{"compound": "orthorhombic chromium monoboride", "system": "(001)-oriented surface, 21.7 Å thick film", "method": "GGA-PBEsol", "net magnetic moment [μB per atom]": 0.08}
{"compound": "CdI2-type hafnium(IV) sulfide", "system": "sheet, 2-layer", "method": "rev-vdW-DF2", "cleavage energy [J/m²]": 0.36}
{"compound": "GeC7", "space_group": "P-43m, no. 215", "method": "PET-OMat-S (machine-learned potential)", "energy of mixing from C and Ge in the Fd-3m structure [meV/atom]": 689.3}
{"compound": "Ga2AlAs3", "space_group": "Imm2", "system": "(100) surface, 8.0 Å film", "method": "DFT-LDA", "calculated smallest direct gap [eV]": 1.234}
{"compound": "fluorite-type nickel disilicide", "system": "(111)-oriented surface, 9.3 Å thick film", "method": "GGA-PBEsol", "work function [eV]": 4.53, "experiment": "NiSi2 (Fm-3m): work function 5.03 eV"}
{"compound": "ordered Hf0.5Ti0.5O2", "system": "(001) film, about 7 Å thick, orientation given in the ordered crystal's axes, with selenium in place of the outermost oxygen", "method": "WC", "electron affinity [eV]": 4.69}
{"compound": "RuAl2Co", "space_group": "Fm-3m, no. 225", "system": "(110)-oriented surface, 6.2 Å thick film", "method": "GGA-PBE", "density of states within about 0.2 eV of the Fermi level [states/eV per atom]": 1.019}
{"compound": "PtMo3Te2Se6", "space_group": "Pm, no. 6", "method": "vdW-DF", "remark": "doubtful: it includes the strain energy of another functional's geometry", "formation energy [eV per atom]": -0.28}